DFT results

ωB97M-V//r2SCAN+rVV10 run on amorphous InGaZnO4 with an OH coverage of 6.9 nm⁻², etch step *Zn + *OH + HF(g) + NH3(g) → *Zn-F + H2O(g) + NH3(g) (HF turning OH into H2O, with NH3 as the proton's relay, with its F going to Zn), 1.16 nm² supercell (remark: not checked against measurements; one patch of a glass that a learned potential made; the surface is metastable, as it has a lower form) finished: co-adsorption energy of both molecules before reaction (negative if bound) = -1.39 eV, reaction energy from the separated reactants to the separated products = 0.26 eV, energy of the separated products relative to the separated reactants, at the most favourable site found = -0.31 eV
DFT (PBEsol) run on wurtzite ZnS alloyed with Mg at 25% of the cation sites, zero external stress, single Zn36Mg12S48 SQS cell, concerted ferroelectric switching via layered hexagonal geometry (remark: the same calculation in r2SCAN+rVV10 missed its lab check; real films switch at far lower fields) finished: forward-switching intrinsic E_c, from the steepest gradient of the energy–polarization path = 32.6 MV/cm, intrinsic coercive field from the maximum slope of the switching path, backward = 32.6 MV/cm
DD-PBE0 on HSE06 geometries run on MgO (magnesia), Mg-site Al next to the H interstitial, charge +1, spin 1/2, about Cs symmetry, nucleus: Mg with 1 H at 1.84 Å and 6 O at 2.03 to 2.43 Å, 1.84 Å from the atom with the most spin (remark: this charge is never the stable one; the isotropic part lacks core polarization) finished: A_iso(²⁵Mg) = -0.54 MHz, anisotropic ²⁵Mg hyperfine coupling constant b (A∥ = a + 2b) = -0.98 MHz
HSE06 (relaxed in HSE06) run on H at an interstitial site in amorphous In-Sn-Zn oxide (In:Sn:Zn = 3:1:2 at. ratio), E_F at the CBM, referenced to ½H2 (remark: a learned potential made the glass; not checked against measurements; some of its traps are shallow in r2SCAN, and may ionise in a larger cell) finished: σ of the defect formation energy E^f over all sampled sites for q = -1 = 0.25 eV
HSE06 on r2SCAN geometries run on amorphous Ga-Zn mixed oxide with a molar Ga-to-Zn ratio of 1:1, Zn atom (bonded to 4 O; 2.40 Å from the defect) at interstitial H (charge -1; as a hydroxyl; nearest metals Zn at 2.3 Å, Zn at 2.4 Å, Ga at 2.6 Å, Zn at 2.9 Å and Ga at 2.9 Å) (remark: such values missed their lab check; a learned potential made the glass; metals trap two of the electrons; includes a lasting rearrangement of the glass) finished: ⁶⁷Zn quadrupolar coupling constant C_Q = -8.5 MHz
rev-vdW-DF2 run on dissociation of Co(CO)3(NO)* into Co(CO)2(NO)* and CO* on the Si-terminated CoSi2(111) slab precovered by CH3 at 5.4 per nm², supercell area of 1.12 nm² (remark: the surface itself rearranges) finished: stretched Co-C bond length in the TS geometry (bond breaking) = 1.96 Å, absolute value of the transition-state imaginary frequency, frozen slab = 69 cm^-1, net Bader charge on the adsorbate in the activated complex = -1.69 e, change in forward activation energy on including zero-point energy = 0.00 eV
optB88-vdW//rev-vdW-DF2 run on SiH4* → SiH3* + H* on Cl-precovered Ni/Si-terminated NiSi(111) (6.9 Cl/nm²), supercell area of 1.16 nm² (remark: the same calculation in rev-vdW-DF2 missed its lab check on clean surfaces' barriers) finished: barrier height from the adsorbed reactant to the transition state = 0.49 eV
DFT (r2SCAN) run on tetragonal TaAl3 (tantalum trialuminide) [No. 139], D0₂₂, compression along [110] with every stress except the axial one relaxed (remark: past the first instability in r2SCAN) finished: lateral strain in the [001] direction at 26% axial compression = 4.5 %, lateral strain in the [001] direction at 28% axial compression = 4.9 %, lateral strain in the [001] direction at 30% axial compression = 5.5 %
B3LYP-D4/C-PCM run on the third transition state in the aqueous oxidation of the Si-Ge bond of Si(OH)3-Ge(GeH3)3 (a cluster model of SiGe) by peracetic acid, 3 further explicit waters, etchant at 1 mol/L, multistep oxidation; at this point: Ge-O forms, Si-Ge breaks, O-O breaks and H transfer finished: Si(central)–Ge(leaving) bond length = 2.478 Å, absolute value of the imaginary frequency = 427 cm^-1
DFT (r2SCAN) run on amorphous In-Zn mixed oxide with a molar In-to-Zn ratio of 5:1, O atom (bonded to 3 In; 3.28 Å from the defect) at an O vacancy holding one H (charge +1; as H on metal; the missing O was bonded to 4 In; nearest metals In at 2.0 Å, In at 2.4 Å, In at 2.5 Å, In at 2.7 Å and Zn at 3.1 Å) (remark: such values missed their lab check; a learned potential made the glass) finished: ¹⁷O QCC (C_Q) = 5.03 MHz, quadrupole asymmetry parameter η = 0.71
LAK on r2SCAN geometries run on amorphous In-Zn mixed oxide with a molar In-to-Zn ratio of 1:3, H atom (neighbours Zn at 1.60 Å (which has 2 O), Zn at 1.70 Å (3 O); nearest O at 2.17 and 2.61 Å) at an O vacancy with one H 2.5 Å away (charge -1; as H on metal; the missing O was bonded to 1 In and 3 Zn; the metals nearest to the vacant site are Zn at 1.5 Å, Zn at 1.7 Å, In at 2.1 Å, Zn at 2.1 Å and Zn at 3.1 Å) (remark: such values missed their lab check, which had only other elements; a learned potential made the glass; it may ionize in a larger cell; metals trap two of the electrons, and in HSE06 such forms are almost never as stable as charge +1) finished: NQCC C_Q for ²H = 0.066 MHz, quadrupole asymmetry parameter η = 0.44
HSE06//r2SCAN+rVV10 run on GaN(10-10), with one F on each top Ga and one H on each top N, after adsorbing 1.0 HF per nm², removal of one surface atom as NH3(g), 0.99 nm² cell (remark: not checked against measurements; an upper bound) finished: ΔE_removal at the most favorable site found, with any ligands drawn from the surface = 2.58 eV
RPBE//r2SCAN+rVV10 run on fluorinated monoclinic ZrO2(-111), with 18.0 F per nm², reaction Zr(OCH3)3* + F* + CH3OH(g) → Zr(OCH3)4* + HF(g) at a top Zr atom (originally bonded to 6 F; already out on the surface, 6.4 Å from its lattice site), in a rebuilt form of the surface, 1.33 nm² cell (remark: not checked against measurements; includes a rearrangement of the surface; the surface has many rebuilt forms, and lower ones may exist; the surface is metastable, as it has a lower form) finished: ligand-uptake reaction energy = -0.76 eV
r2SCAN+rVV10 run on clean GaP(110), neutral Mg atom on Ga's site, 1.25 nm² cell (remark: this method missed its lab check) finished: ΔE_seg from layer 6 to the surface layer, negative when the atom prefers the surface layer = -0.44 eV, 6th-to-2nd-layer segregation energy, negative when segregation is favoured = -0.23 eV, E_seg (layer 6 → layer 3), negative if favorable = -0.07 eV, segregation energy from layer 6 to layer 4, negative if favorable = -0.02 eV
hybrid DFT (HSE06) run on baddeleyite (zirconium dioxide), O-site Cl next to Zr-site Sr, lowest-energy structure taken separately for each charge (remark: the supercell may bias an open shell's anisotropy; unreliable, as a carrier is only weakly bound; not checked against measurements) finished: strain derivative of the defect formation energy, dE_f/dε, for biaxial tension in the (001) plane, q = -2, E_F at the VBM = -554 meV/%, strain derivative of the defect formation energy under uniaxial tension along [100], charge state -2, Fermi level at the VBM = -157 meV/%
DFT (PBEsol) run on (111) face of silicon with one OH grafted onto each outermost silicon atom, band of the symmetric Mo-O stretch of O bonded to Mo (one mode per cell) at the reacting site after the step O-H* + MoO2Cl2 → O-MoO2Cl* + HCl, 1.2 nm² surface cell (remark: not checked against measurements; an idealized termination; the product may have lower forms; rough, from few k-points) finished: in-plane IR intensity per cell (x + y) = 120 km/mol